crystal; symmetry; system; theory; computed E_gap [eV]
Pb4As2S5Te2; R-3m; -; LDA; 0.2
LuBiAl2O6 (lutetium bismuth aluminum oxide); Fm-3m; under an applied pressure of 9 GPa; PBE0@PBE; 4.8